Computed values

1. V₅SiC₂ [Cmcm]: r²SCAN net spin moment 0.00 μB/atom
2. Nd₈Cr₇OsO₂₄ (neodymium chromium osmium oxide) [P-1]: r2SCAN+U enthalpy of formation -3.03 eV per atom
3. ordered MgSe₀.₂S₀.₈ [I4/mmm]: r2SCAN+U, scaled to measurement r²SCAN+U emission energy E_em of Mn²⁺ 1.85 eV
4. NbCuSi₂ (niobium copper silicide) [P4/nmm], (112) surface plane: r²SCAN work function 4.68 eV
5. HfNb₅C₄ (hafnium niobium carbide) [C2/m], Liᵢ: r²SCAN binding energy E_b of one inserted Li atom -2.56 eV, voltage for inserting one lithium atom -2.56 V, volume occupied by a single inserted Li atom 8.9 Å^3, net spin moment change of the simulation cell after inserting one lithium atom 0.00 μ_B
6. Ag₃CuIr₄(SO₄)₈ [C2/m], gap: HSE06, wavelength: 589, thickness: 500: r2SCAN with spin-orbit coupling, by independent particles and with the shift to HSE06's gap spread in the absorption edge across light polarizations with SOC 0.11 eV, optical absorption coefficient at 589 nm including spin-orbit coupling 0 per μm, upper limit of solar power conversion efficiency (PCE) for a 500 nm film with SOC included 8.4 %, high-frequency dielectric constant in the independent-particle approximation with spin-orbit coupling 3.50
7. CeMgGa₃ intermetallic [I-4m2]: r2SCAN+rVV10 shear modulus G 41 GPa, elastic modulus 103 GPa
8. Rb₂MgSnTe₄ (rubidium magnesium tin telluride) [I-42m], gap: HSE06, wavelength: 589, thickness: 500: r2SCAN with independent particles and HSE06's gap polarization anisotropy of the absorption onset 0.06 eV, abs. coeff. (589 nm) 0.01 per μm, photovoltaic efficiency limit for an absorber thickness of 500 nm 10.0 %, electronic contribution to the relative permittivity at the independent-particle level 5.93
9. Heusler UNi₂Sn: r²SCAN net spin moment 0.00 μB/atom
10. CuHg₃Se₄ (copper mercury selenide) [I-42m]: r2SCAN+rVV10 elongation of the Wulff polyhedron 1, flatness of the Wulff construction 1.02, percentage of total facet area from the dominant form in the equilibrium morphology 54 %, Wulff-shape surface energy Σγ_hkl A_hkl/ΣA_hkl 0.39 J m-2, nanoparticle formation energy (size 5 nm) -0.116 eV per atom, sphericity (Wulff construction) 0.96
11. Rh₂Zn₃Sn₂ intermetallic [P6₃/mmc]: r²SCAN bulk modulus B 125 GPa
12. Sc₃GaO₆ (scandium gallium oxide) [Ia-3]: r²SCAN volume 11.4 Å^3/atom